Calculated properties

tetragonal SrInAlS₄ (P4/nbm, tetragonal) by DFT (r2SCAN) → hole effective mass (harmonic mean over directions) 1.073 m_e
B2PAs (I-42d) by DFT (PBEsol) → hole effective mass (harmonic mean over directions) 0.261 m_e
tetragonal Cd₅OS₄ (I-4m2, tetragonal) by DFT (PBEsol) → hole effective mass (harmonic mean over directions) 0.240 m_e, Voigt–Reuss–Hill shear modulus 16.43 GPa, aggregate Young's modulus Y (VRH) 45.60 GPa, elastic stiffness constant C11 101.2 GPa, elastic stiffness constant C12 48.15 GPa
trigonal GaAlPAs (P3m1, trigonal), +3% biaxial strain parallel to (0001) by WC → hole effective mass (harmonic mean over directions) 0.805 m_e, strain-induced change in total energy 20.56 meV/atom, half-trace of the in-plane stress tensor (compression negative) 4.791 GPa
trigonal MgPtF₆ (P-31c, trigonal) by DFT (PBEsol) (remark: doubtful) → hole effective mass (harmonic mean over directions) 4.607 m_e
GaNbO4 (C2/m), +1.5% uniaxial strain along [100], other dimensions held by DFT (r2SCAN) (remark: doubtful) → hole effective mass (harmonic mean over directions) 2.413 m_e
orthorhombic lithium monouranate (Cmmm, orthorhombic) by GAM → hole effective mass (harmonic mean over directions) 3.180 m_e, Voigt–Reuss–Hill shear modulus 15.47 GPa, aggregate Young's modulus Y (VRH) 41.29 GPa, Hill-averaged Poisson ratio 0.334, longitudinal wave speed cL in a polycrystal 3.368 km s⁻¹
trigonal CaPb₂Te₃ (P-3m1, trigonal) by DFT (PBEsol) → hole effective mass (harmonic mean over directions) 0.177 m_e, Voigt–Reuss–Hill shear modulus 24.69 GPa, aggregate Young's modulus Y (VRH) 62.29 GPa, elastic stiffness constant C11 74.09 GPa, elastic stiffness constant C12 21.37 GPa
trigonal MgCdS₂ (P3m1, trigonal) by DFT-LDA → hole effective mass (harmonic mean over directions) 0.501 m_e
tetragonal Ba₂Ag₂ZnO₂Te₂ (I4/mmm, tetragonal) by r2SCAN+D3(BJ) → hole effective mass (harmonic mean over directions) 0.293 m_e
triclinic C₁₈H₁₂F₄ (P-1, triclinic), under uniaxial strain of +2% in the [010] direction, other dimensions fixed by rVV10 (remark: doubtful) → hole effective mass (harmonic mean over directions) 0.597 m_e
monoclinic RuAsSe (P2₁, monoclinic) by GLLB-SC → hole effective mass (harmonic mean over directions) 0.819 m_e
Ca3BiClBr2 (P4/mmm) by SCAN → hole effective mass (harmonic mean over directions) 0.330 m_e
rhombohedral KInBr₃ (R3, rhombohedral) by WC → hole effective mass (harmonic mean over directions) 1.071 m_e
triclinic C₂₀H₁₆Br₂ (P-1, triclinic), 3 GPa by r2SCAN+D3(BJ)+SOC (remark: doubtful) → hole effective mass (harmonic mean over directions) 2.425 m_e
monoclinic Bi₄Se₇S (Cm, monoclinic) by optB88-vdW (remark: doubtful: the differences between the cells may be largely numerical noise or rounding) → hole effective mass (harmonic mean over directions) 0.242 m_e
trigonal KMgBiI₆ (P312, trigonal), +1.5% (0001) biaxial strain, out-of-plane dimension fixed by r2SCAN+rVV10 (remark: doubtful) → hole effective mass (harmonic mean over directions) 2.014 m_e
high quartz (silicon(IV) oxide) by DFT-LDA (remark: doubtful) → hole effective mass (harmonic mean over directions) 2.704 m_e
orthorhombic Ga₂InAs₃ (Cmc2₁, orthorhombic) by DFT (r2SCAN) → hole effective mass (harmonic mean over directions) 0.093 m_e
C6H16O14 (P-1), -1.5% biaxial strain in the (001) plane, other dimensions held by rVV10 → hole effective mass (harmonic mean over directions) 1.858 m_e
trigonal In₂Al₂STe₃ (P3m1, trigonal) by rev-vdW-DF2 → hole effective mass (harmonic mean over directions) 0.173 m_e
PbMnCdF6 (P312) by DFT (PBEsol) → hole effective mass (harmonic mean over directions) 3.447 m_e, highest spin magnetic moment among all atomic sites 4.530 Bohr magnetons, MAE per atom (> 0 for easy axis) -0.017 meV/atom, magnetocrystalline anisotropy constant K (K > 0 for an easy axis) -0.173 MJ/m³, orbital contribution to the magnetic moment of the most magnetic element 0.002 Bohr magnetons
hexagonal BaGe₃O₄ (P-62c, hexagonal), +2.4% (10-10) biaxial strain, out-of-plane dimension fixed by DFT (PBEsol) → hole effective mass (harmonic mean over directions) 0.861 m_e, strain-induced change in total energy 6.824 meV/atom, half-trace of the in-plane stress tensor (compression negative) 2.763 GPa
trigonal In₂TeSe (P3m1, trigonal) by BEEF-vdW (remark: doubtful: the gap is so narrow that the bands may be inverted) → hole effective mass (harmonic mean over directions) 0.159 m_e
trigonal LaYCu₂O₄ (P-3m1, trigonal) by DFT (PBEsol) (remark: doubtful) → hole effective mass (harmonic mean over directions) 2.389 m_e
tetragonal NaBaAgHfS₄ (P-42c, tetragonal) by DFT (r2SCAN) → hole effective mass (harmonic mean over directions) 0.867 m_e, energy relative to the ordered I-4 structure 5.453 meV/atom
monoclinic C₂H₄O₂SSe (Pc, monoclinic) by TM → hole effective mass (harmonic mean over directions) 1.641 m_e
rhombohedral SrNiSb₂O₆ (R3, rhombohedral) by hybrid DFT (HSE06) (remark: doubtful) → hole effective mass (harmonic mean over directions) 1.531 m_e
triclinic Zr₂Pt₂S₆TeSe (P1, triclinic) by r2SCAN+D3(BJ) → hole effective mass (harmonic mean over directions) 0.597 m_e
Ag3GeF7 (R3m), -3% uniaxial strain along [11-20] by DFT (PBEsol) (remark: doubtful) → hole effective mass (harmonic mean over directions) 4.174 m_e
Li6PO5I (F-43m) by DFT (r2SCAN) (remark: doubtful) → hole effective mass (harmonic mean over directions) 3.499 m_e
InGaAl5As7 (R3m) by r2SCAN+SOC → hole effective mass (harmonic mean over directions) 0.275 m_e